Simulation summary

Compound & Space group & Functional & D_calc [g/cm³] & N(EF) [per eV per atom] \\
\hline
orthorhombic InNb₄Ti & Cmmm & DFT-PBEsol & 8.30 & 1.02 \\